[HSE03] IrCo2AlGa2 [I4mm] (remark: doubtful): mixing enthalpy with respect to P4/mmm IrCo2Al3 and P4/mmm IrCo2Ga3 = 4.168 meV per atom
[PBEsol] La4CuIn [P4/mmm]: formation energy from the elements = -0.16 eV per atom